Calculated properties

| Crystal | Case | Functional | Remark | Transition-state energy relative to the gas-phase molecule and pristine glass [eV] |
|---|---|---|---|---|
| amorphous ZnSnO3 | reaction Sn-O + NH3 → Sn-NH2 + H-O of one molecule with one Sn-O bond, at one 1.96 Å bond picked for a low transition state, with the attacked Sn bonded to 5 O, and the leaving O to 1 Sn and 2 Zn at angles of 110° and 112° to the bond | r2SCAN on r2SCAN+rVV10 geometries | barely checked against measurements; a learned potential made the glass; other bonds change too; probably about 0.2 eV too low, to judge by coupled cluster on molecules; the search is unsure in glasses with a metal; the attacked bond doesn't fully break; includes a lasting rearrangement of the glass; a higher saddle may lie on the way | 1.36 |
| amorphous SiO2 with one OH group to six Si (modelled as Si36O75H6) | reaction Si-OH + CH3OH → Si-OCH3 + H2O of one molecule with one Si-OH bond, at one 1.61 Å bond picked as typical, with the attacked Si bonded to 4 O, and the leaving O to 1 H and 1 Si at an angle of 123° to the bond | PBE0-D3(BJ) on r2SCAN+rVV10 geometries | barely checked against measurements; the glass is a bond-switching model; probably about 0.2 eV too low, to judge by coupled cluster on molecules | 1.14 |